At the DFT-r2SCAN level, IrZn in P63/mmc shows a mean atomic volume of 13.8 Å3/atom.